Formula & Space group & Case & Functional & Result \\
\hline
PbHgTe2 & C2/m & - & MACE-MPA-0 (machine-learned potential) & lowest optical phonon at the zone centre (negative if imaginary) -34.35 cm⁻¹ \\
C$_3$Se$_2$ & Cmce, orthorhombic & - & r2SCAN & mean electron mass 1.06 electron masses \\
ordered CdBe$_2$Se$_{1.5}$Te$_{1.5}$ & P3m1, trigonal & - & SG4 & volume 22.9 Å³ per atom \\
Bi$_3$Li$_4$SbSr$_4$ & I4mm, tetragonal & ε_[100] = +1.5%, uniaxial & PBEsol & hole mass (harmonic mean over directions) 0.182 m_e; energy relative to the unstrained cell 1.133 meV/atom; uniaxial stress, positive in tension 0.845 GPa \\
MgCd2Sn2Te5 & R-3m & - & HSE06 & volume 29.2 Å³ per atom \\
ordered CuInSe$_{1.75}$S$_{0.25}$ & Imm2, orthorhombic & ε_[010] = -3.6%, uniaxial & PBEsol & volume 23.4 Å³ per atom \\
Au$_5$Cd & P$\bar{6}$2m, hexagonal & cell parameters taken from Au$_5$Zn & r2SCAN & density of states within about 0.2 eV of the Fermi level 0.258 states/eV per atom \\
NbS$_3$Se$_3$Sn$_2$ & R3, rhombohedral & - & HSE06 & density of states within about 0.2 eV of the Fermi level 0.177 states/eV per atom \\